| Formula | Space group | Method | Density [g/cm³] | Energy above competing phases [meV/atom] | Cohesive energy [eV/atom] | States at Fermi level [per eV per atom] |
|---|---|---|---|---|---|---|
| Ti13Sn8N7 | #166 | DFT-r2SCAN | 6.66 | 51 | 5.40 | 0.75 |